Computed values

a shorted capacitor of tetragonal (P4mm) BaTiO3 (001) between Ir-ended IrAl(001) electrodes, 16 cation planes thick, ending in TiO2 below and BaO above, CsCl-type IrAl strained to fit the film, abrupt single-domain model, at the bottom electrode
functional: spin-polarized r²SCAN+rVV10 on geometries relaxed without spin
remark: the same calculation in r2SCAN+rVV10 missed its lab check; the electrode is strained by up to 6.2%; carriers spilled into the film in r2SCAN+rVV10, so barriers and fields reflect a pinned band edge, not the interface; includes any change in the interface's bonding
change in the electron barrier on polarization switching (pointing away from the electrode minus toward it): 0.50 eV

metal-ferroelectric-metal stack of (001)-oriented P4mm PbTiO3 and V(001) electrodes at zero bias, 16 cation planes thick, ending in TiO2 below and PbO above, bcc V strained to fit the film, abrupt single-domain model, at the top electrode
functional: r²SCAN+rVV10
remark: this method missed its lab check; the electrode is strained by up to 7.9%; carriers spilled into the film in r2SCAN+rVV10, so barriers and fields reflect a pinned band edge, not the interface; sensitive to the k-mesh; includes any change in the interface's bonding
change in the electron barrier on polarization switching (pointing away from the electrode minus toward it): -0.06 eV
change in the electron barrier on polarization switching (pointing away from the electrode minus toward it, scaled to a thick film): -0.06 eV
effective screening length: -0.003 Å

hexagonal wurtzite Al0.75Y0.25N(0001) slab between the Nb-terminated (111) surfaces of two NbN electrodes shorted together, 8 cation layers, ordered alloy whose minority cations form zigzag chains, rocksalt NbN pseudomorphic to the film, single ferroelectric domain, abrupt junctions
functional: TASK on r²SCAN+rVV10 geometries
remark: the same calculation in r2SCAN+rVV10 missed its lab check; the electrode is strained by up to 7.4%; an electrode reconstructed; includes any change in the interface's bonding
change in the electron barrier on polarization switching (pointing away from the electrode minus toward it): -0.31 eV

metal-ferroelectric-metal stack of (001)-oriented P4mm PbTiO3 and Pt(001) electrodes at zero bias, 17 cation planes thick, ending in PbO, fcc Pt strained to fit the film, single domain, with Ba in place of all the outermost cations at its top interface, at the bottom electrode
functional: PBEsol on r²SCAN+rVV10 geometries
remark: the same calculation in r2SCAN+rVV10 missed its lab check; carriers spilled into the film in r2SCAN+rVV10, so barriers and fields reflect a pinned band edge, not the interface; an interface reacted; includes any change in the interface's bonding
change in the electron barrier on polarization switching (pointing away from the electrode minus toward it): 0.22 eV